* isolated neutral Li–In atom pair, lowest-energy state found, ratio of the interatomic potential to the unscreened nuclear repulsion: scalar-relativistic r²SCAN (remark: not checked against measurements) screening function at an interatomic distance of 2.4 Å -0.000770
* otherwise H-covered Si(001)-2×1, with one Sn atom just under the site, reaction SiH2Cl2(g) → SiH2Cl* + Cl* (dissociative adsorption) at the two atoms of one dimer (bare Si and bare Si), 2.36 nm² cell: rev-vdW-DF2//r²SCAN+rVV10 (remark: not checked against measurements) energy of adsorption before reaction, with negative values for bound states -0.40 eV, reaction energy relative to the separated reactants -2.17 eV
* a free-standing (110) film of 8 cation layers cut from monoclinic (P21/c) Hf0.5Zr0.5O2, Hf and Zr in alternate planes, with 3 H2O taken up on each face per 38 Å² cell: LDA on r²SCAN+rVV10 geometries (remark: the same calculation in r2SCAN+rVV10 missed its lab check) surface energy per unit area (mean of both faces, relative to the crystal and free H2O at 0 K) -0.65 J/m2, ΔE per adsorbed H₂O with respect to the clean film (negative when adsorption is favored) -1.817 eV
* Sn-doped InAs (F-43m, 5.6×10²⁰ cm⁻³, 3.12% of In sites substituted), r2SCAN+rVV10-optimized lattice of the undoped material, ordered uncharged dopants: DFT (r2SCAN) (remark: the same calculation in HSE06 missed its lab check) SOC-induced change in the optical effective mass (undoped host, rigid-band approximation, same electron concentration) 0.0 %
* Ni₂Al₃ in P3̄m1, interstitial Ni, lowest-energy non-dumbbell interstitial found, in an open site: RPBE + dilute-defect thermodynamics (remark: not checked against measurements) E_f^eff (300 °C, stoichiometric) 0.52 eV, effective formation energy at 300 °C with 0.2 at.% excess Al 0.83 eV, effective formation energy at 300 °C with 0.2 at.% excess Ni 0.00 eV
* Mn5 cluster adsorbed on clean GaN(101̄0), lowest-energy isomer identified, without surface reaction: rev-vdW-DF2 (remark: the same calculation in r2SCAN+rVV10 missed its lab check) −E_form per atom of the adsorbed cluster, relative to isolated adatoms (positive = stable) 0.49 eV, reaction energy for cluster(N) → cluster(N−1) + isolated adatom, all adsorbed 0.94 eV, per-atom atomisation energy of the adsorbed cluster into gas-phase atoms, leaving the clean slab 2.82 eV, dissociation energy into adsorbed 3-atom and 2-atom clusters 1.55 eV
* Ta in Im3̄m, H bound to a monovacancy, equilibrated vacancies, P_H₂ = 1 bar, provided no compound phase forms: PBEsol on rescaled r²SCAN geometries (remark: not checked against measurements) common logarithm of the equilibrium H-to-host atom ratio in solid solution at 100 °C -33.7, common logarithm of the equilibrium H-to-host atom ratio in solid solution at 400 °C -19.7, common logarithm of the equilibrium H-to-host atom ratio in solid solution at 800 °C -13.2
* substitutional Ni at the Si site 5.4 Å below the Sc-terminated ScSi(010) surface, axes c < a < b: RPBE on rescaled rev-vdW-DF2 geometries (remark: the same calculation in rev-vdW-DF2 missed its lab check on pure metals; run without spin, though it may be magnetic) energy change on replacing one Si with Ni (solid Si and ferromagnetic solid Ni reservoirs) 0.72 eV
* ferroelectric LiTaO₃ in R3c, Ni in an interstitial position: DD-RSH-CAM (remark: a further charge may be stable; a lower state may be missing; this method missed its lab check) maximum stable charge state 4 e, lowest stable net charge 0.00 e
* polar orthorhombic (Pca21) ZrO2 with Dy on 6.25% of the cation sites and compensating vacancies on 1.56% of the O sites, stress-free, one quasi-random Zr30Dy2O63 cell: r²SCAN+rVV10 average volume per cation 34.28 Å3, avg. polar displacement of anions vs. ideal fluorite lattice sites 0.270 Å
* an isolated pair of neutral Nb and Ba atoms, lowest electronic state found, relative to the separate atoms: scalar-relativistic CCSD(T) (remark: not checked against measurements; less sure, as one determinant describes the pair poorly) V(r = 0.8 Å) 649.8 eV, V(r = 2.4 Å) -0.414 eV, V(r = 2.6 Å) -0.923 eV
* the reaction C2H6* → C2H5* + H* on Mo/N-terminated β-Mo2N(001): RPBE//rev-vdW-DF2 (remark: the reactant is unbound in this method, so this means little) activation energy from the adsorbed reactant 0.93 eV
* gas-phase reaction Mg(iPr)Cl → MgCl + iPr: r²SCAN-D4//PBE0-D3(BJ) (remark: not checked against measurements) bond dissociation enthalpy at 298 K 181.1 kJ mol⁻¹
* low-density a-InGaZnO₄ (ρ = 5.24 g/cm³), In atom (bonded to 5 O; 3.74 Å from the defect) at an O vacancy (charge +2; the missing O was bonded to 2 Ga and 1 Zn; nearest metals Zn at 2.8 Å, Ga at 3.0 Å, Ga at 3.1 Å, Ga at 3.1 Å and Zn at 3.1 Å): HSE06 on r²SCAN geometries (remark: such values missed their lab check, which had only other elements; a learned potential made the glass; includes a lasting rearrangement of the glass) C_Q (e²qQ/h) of ¹¹⁵In -355 MHz
* sinoite (Si₂N₂O), Ti replacing Si, charge -2, spin 1, about C1 symmetry, nucleus: Si with 1 O at 1.64 Å and 3 N at 1.64 to 1.75 Å, 3.01 Å from the atom with the most spin: r²SCAN on HSE06 geometries (remark: this charge is never the stable one; the ground state is unsure; the isotropic part lacks core polarization) isotropic hyperfine constant a(²⁹Si) -16.2 MHz, ²⁹Si anisotropic HFCC A_aniso (A∥ = A_iso + 2A_aniso) -0.52 MHz
* β-Si₃N₄ in P6₃/m, Li replacing Si: hybrid DFT (HSE06) ZPL of the conduction-band-to-defect transition (initial charge state -2) 3.53 eV, reorganization energy for electron capture by the q = -2 defect 0.91 eV, ⟨ħω⟩ (e⁻ capture, initial q = -2) 98 meV, Huang–Rhys factor S (lower bound, electron capture, q = -2) 9.3, classical barrier for nonradiative electron capture in the -2 charge state 1.88 eV, emission peak energy for radiative electron capture in charge state -2 2.62 eV